With r²SCAN, we obtain for Fe5Ge2 (P63cm) a mean atoms-in-molecules (AIM) charge on Fe of 0.18 e and a mean atoms-in-molecules (AIM) charge on Ge of -0.46 e. With r2SCAN+U, we obtain for Ca2NbWO6 (P21/c, no. 14) a mean atoms-in-molecules (AIM) charge on Ca of 1.60 e, a mean atoms-in-molecules (AIM) charge on Nb of 2.80 e, a mean atoms-in-molecules (AIM) charge on W of 2.10 e and a mean atoms-in-molecules (AIM) charge on O of -1.35 e. With r2SCAN+U+rVV10, we obtain for PbInVCl6 (P312, no. 149) a mean atoms-in-molecules (AIM) charge on Pb of 1.35 e, a mean atoms-in-molecules (AIM) charge on In of 0.86 e, a mean atoms-in-molecules (AIM) charge on V of 1.78 e and a mean atoms-in-molecules (AIM) charge on Cl of -0.66 e. Calculations on Sr2Cu2Si (C2/c, no. 15) with r²SCAN yield a mean atoms-in-molecules (AIM) charge on Sr of 1.27 e, a mean atoms-in-molecules (AIM) charge on Cu of -0.75 e and a mean atoms-in-molecules (AIM) charge on Si of -1.06 e. With r²SCAN, we obtain for zircon-type ScAsO4 (I41/amd) a mean atoms-in-molecules (AIM) charge on Sc of 2.20 e, a mean atoms-in-molecules (AIM) charge on As of 2.85 e and a mean atoms-in-molecules (AIM) charge on O of -1.26 e. With r²SCAN, we obtain for Pd6SnSb2 (P-62m, no. 189) a mean atoms-in-molecules (AIM) charge on Pd of -0.28 e, a mean atoms-in-molecules (AIM) charge on Sn of 0.70 e and a mean atoms-in-molecules (AIM) charge on Sb of 0.48 e. Calculations on chalcopyrite zinc tin nitride (I-42d, no. 122) with r²SCAN yield a mean atoms-in-molecules (AIM) charge on Zn of 1.11 e, a mean atoms-in-molecules (AIM) charge on Sn of 1.99 e and a mean atoms-in-molecules (AIM) charge on N of -1.55 e. With r2SCAN+rVV10, we obtain for (NH4)2BeF4 (Pnma, no. 62) a mean atoms-in-molecules (AIM) charge on N of -1.18 e, a mean atoms-in-molecules (AIM) charge on H of 0.51 e, a mean atoms-in-molecules (AIM) charge on Be of 1.78 e and a mean atoms-in-molecules (AIM) charge on F of -0.88 e.